Calculated properties

Compound, Space group, Functional, Electronic density of states near the Fermi level (within about 0.2 eV) [states/eV per atom]
iridium germanide (IrGe), #198, DFT-r2SCAN, 0.156
Pd2AuAgSn intermetallic, #156, optB88-vdW, 0.439
vanadium tungsten germanide (VWGe4), #12, BEEF-vdW, 0.401
Pd5SnGe, P4/mmm, DFT-HSE06, 0.138